Computed values

| Formula | Case | Method | Remark | Density of atomic contacts across the interface between film-side Zr and electrode-side O [per nm²] | Shortest contact distance between film Zr and electrode O atoms [Å] | Average Zr(film)–O(electrode) contact distance [Å] | Density of atomic contacts across the interface between film-side Hf and electrode-side Ir [per nm²] | Shortest contact distance between film Hf and electrode Ir atoms [Å] | Average Hf(film)–Ir(electrode) contact distance [Å] |
|---|---|---|---|---|---|---|---|---|---|
| (001)-oriented polar orthorhombic Hf0.5Zr0.5O2 (space group Pca2_1) between short-circuited oxygen-terminated IrO2(100) electrodes | 8 cation planes thick, ordered alloy, rutile IrO2 strained to fit the film, abrupt single-domain model, polarization counted from cubic fluorite, with 1 O removed for each outermost cation at its top interface, polarized away from the top interface, at the interface that the polarization points toward | r²SCAN+rVV10 | not checked against measurements; an electrode reconstructed; the film reconstructed here | 6.3 | 2.02 | 2.18 | 6.3 | 2.67 | 3.23 |